* monoclinic PdNiSi2 (#11): PBE lattice parameter along the a axis 5.428 Å, b lattice parameter 3.402 Å, lattice parameter c 5.931 Å
* tetragonal CsAgO (#139): HSE06@PBE computed band gap 3.0 eV
* TaMoC2 (Imm2): PBEsol cell volume per atom 11 Å³/atom
* 3C-AlN, substitutional Cd impurity at the Al site (CdAl), site fraction 1/16: WC computed max. energy gap near EF 3.040 eV, computed E_LUMO − E_HOMO 0.000 eV [experiment: undoped AlN (zincblende, F-43m): band gap 5.34 eV]
* (100)-oriented orthorhombic Al2GaPAs2 surface (#44), t_film = 4.0 Å: PBEsol average nearest-neighbour interatomic distance 2.350 Å, vertical distance between the film's topmost and bottommost nuclei 3.378 Å, minimum nearest-neighbour distance 2.280 Å
* hexagonal Ta2VN3 (#189): SevenNet-0 (machine-learned potential) formation energy from the elements -0.8 eV atom⁻¹
* (11-20)-oriented rhombohedral MgZnO2 surface (#166), t_film = 4.6 Å: LDA IP 4.7 eV
* Sc6YGa3N10 (Amm2): vdW-DF-C09 (remark: doubtful: it includes the strain energy of another functional's geometry) Sc3Ga2N5–Sc3Y2N5 mixing energy (I4/mmm endmembers as reference) 42.25 meV per atom
* WGe2 (Immm), Hf substituting for W, under +0.8% of biaxial strain in the (100) plane, 1 in 9: PBE lattice parameter along the a axis 3.354 Å, b lattice parameter 3.370 Å, lattice parameter c 8.357 Å, mean dopant-site bond length (CN = 10) 2.791 Å, ΔV_atom/V_atom 0.835 %
* orthorhombic NiAuSn8 (#21): PBE (remark: without LO-TO splitting) top zone-centre optical mode 161 cm-1
* (110)-oriented zircon-type LuPO4 surface, t_film = 9.6 Å: r2SCAN IP 7.8 eV
* monoclinic Ni2Cl3Br (#12), free-standing 2D crystal, 1 ML: r²SCAN+rVV10 max. atomic spin moment ms 1.568 Bohr magnetons